DFT results

| Formula | Symmetry | Functional | Magnetic moment [μB/atom] |
|---|---|---|---|
| Ni₃CdH | Pm3̄m | DFT-r2SCAN | 0.15 |
| CuTe | P63/mmc | DFT-r2SCAN | 0.00 |